Calculated properties

trigonal MgNi2F6 (P-31m), temperature: 300 by HSE06 → fractional four-phonon scattering rate Γ4/Γ_tot of heat-carrying phonons at 300 K from the HSE06 Boltzmann transport equation (BTE) 6.2 %, cutoff MFP giving half of the total lattice thermal conductivity at 300 K by the BTE with the HSE06 hybrid functional 18.1 nm
trigonal ordered Ga0.5Al0.5N (P3m1) by HSE06 → theoretical direct band gap 4.21 eV, theoretical band gap including spin-orbit coupling 4.20 eV
hexagonal Fe3Ni (P63/mmc), (0001) surface plane by r²SCAN → surface formation energy 2.18 J/m^2
monoclinic Ca2CoTaO6 (P21/m) by PBEsol → shear elastic modulus 102 GPa, Young's modulus of elasticity 259 GPa
monoclinic ordered MgGe0.5Si0.5N2 (Pc), temperature: 300 by r²SCAN → highest principal lattice thermal conductivity (LTC) at 300 K from an r2SCAN phonon BTE calculation 58.82 W/(m·K), r2SCAN-BTE orientationally averaged lattice thermal conductivity at 300 K in the isotopically pure limit 59.68 W/(m·K), Γ_4ph/Γ_total of heat-carrying phonons at 300 K (r2SCAN, BTE) 1.8 %, Λ50 at 300 K (phonon BTE, r2SCAN) 275.9 nm, r2SCAN phonon thermal conductivity in the a direction at 300 K from Boltzmann transport theory 57.57 W/(m·K), lattice contribution to the thermal conductivity along b at 300 K (Boltzmann transport, r2SCAN meta-GGA) 52.38 W/(m·K)
orthorhombic NaGdTiO4 (Pbcm) by r²SCAN → cell volume per atom 12.6 A^3/atom
LiCu2PS4 (I-42m) by HSE06 → theoretical direct band gap 2.97 eV, density 3.35 g/cm^3, energy relative to the most stable decomposition products -4 meV per atom
orthorhombic Sb2S3 (diantimony trisulfide) (Pnma) by HSE06, with r2SCAN's spin-orbit correction → theoretical bandgap of the photodiode absorber 1.60 eV